Computed values

| crystal | symmetry | system | method | remark | result |
|---|---|---|---|---|---|
| HfSiO4 | I41/amd | Al on Si's site next to interstitial H, charge -1, spin 1/2, about C1 symmetry, nucleus: Al with 4 O at 1.73 to 1.75 Å and 1 H at 1.93 Å, part of the defect, 1.93 Å from the atom with the most spin | r²SCAN on HSE06 geometries | this charge is never the stable one | quadrupole coupling eQVzz/h of ²⁷Al -8.57 MHz; net spin on the atom (in its Voronoi cell) 0.002 electrons |
| Ta | Im-3m | interstitial S at the 1/2⟨111⟩ screw dislocation, Burgers vector 1/2⟨111⟩, line along ⟨111⟩, one defect per 8.5 Å of line | PBEsol | the same calculation in r2SCAN missed its lab check | binding energy to the dislocation (positive if they attract) 0.83 eV |
| zircon (ZrSiO₄) | - | point defect Cu_Zr, at the chemical-potential limit giving the lowest formation energy, Δμ(Cu) = -0.47 eV, Δμ(Zr) = -9.29 eV (elemental references) | r²SCAN with HSE06 band edges | an unsure finite-size correction; not checked against measurements | formation energy with Fermi level at valence band top (charge -3) 13.05 eV |
| aqueous cleavage of the Si-As bond of SiH2(OH)-AsH2 (a cluster model of arsenic-doped silicon) by HF with H3O⁺ | - | associative route in 1 M pre-associated etchant with 3 extra explicit solvent waters | ωB97M-V/SMD//B3LYP-D4 | this method missed its lab check | Gibbs energy of the fourth transition state relative to the separated reactants (Si-As breaks, 25 °C) 30.0 kJ/mol; Gibbs energy of the product complex relative to the separated reactants (25 °C) -65.7 kJ/mol |